crystal & space group & functional & theoretical direct band gap with SOC [eV] \\
\hline
BaPbIn2Br6 & R3 & r2SCAN+rVV10 & 2.11 \\
Sr2BiAlS5 & Cmc2_1 & r2SCAN meta-GGA & 2.05 \\